Computed values

DFT (PBEsol) run on orthorhombic AgCd₂GaO₄ (Ama2) finished: energy difference ΔE with respect to the I4̄2m ordered configuration = 35.69 meV atom⁻¹
optPBE-vdW run on In4AsSb3 (Amm2) (remark: doubtful: it includes the strain energy of another functional's geometry) finished: energy difference ΔE with respect to the I4̄2m ordered configuration = 6.522 meV atom⁻¹
r2SCAN meta-GGA run on triclinic Cu₂GaAlS₄ (P1) finished: energy difference ΔE with respect to the I4̄2m ordered configuration = 41.28 meV atom⁻¹
GAM run on AuCu2GaS4 (C2) (remark: doubtful: it includes the strain energy of another functional's geometry) finished: energy difference ΔE with respect to the I4̄2m ordered configuration = -0.055 meV atom⁻¹
PET-OMat-S (machine-learned potential) run on NaHg2GaS4 (C2) finished: energy difference ΔE with respect to the I4̄2m ordered configuration = 20.83 meV atom⁻¹
DFT (PBEsol) run on orthorhombic Cd₃HgTe₄ (Pmm2) finished: energy difference ΔE with respect to the I4̄2m ordered configuration = -0.385 meV atom⁻¹
DFT (PBEsol) run on orthorhombic MgGa₂SiAs₄ (Aem2) finished: energy difference ΔE with respect to the I4̄2m ordered configuration = 24.22 meV atom⁻¹
r2SCAN meta-GGA run on monoclinic Ag₂CdSiTe₄ (C2) finished: energy difference ΔE with respect to the I4̄2m ordered configuration = -6.868 meV atom⁻¹
HSE06 hybrid DFT run on orthorhombic AgCuIn₂S₄ (Ama2) (remark: doubtful: it includes the strain energy of another functional's geometry) finished: energy difference ΔE with respect to the I4̄2m ordered configuration = 36.91 meV atom⁻¹
MACE-MPA-0 (machine-learned potential) run on Hg3ZnTe4 (Pmm2) finished: energy difference ΔE with respect to the I4̄2m ordered configuration = 2.816 meV atom⁻¹
r2SCAN+D3(BJ) run on orthorhombic AgCd₂AlSe₄ (Amm2) (remark: doubtful: it includes the strain energy of another functional's geometry) finished: energy difference ΔE with respect to the I4̄2m ordered configuration = 94.94 meV atom⁻¹
sX-LDA run on tetragonal Rb₂CdPbTe₄ (P4₂/mcm) (remark: doubtful: it includes the strain energy of another functional's geometry) finished: energy difference ΔE with respect to the I4̄2m ordered configuration = 52.35 meV atom⁻¹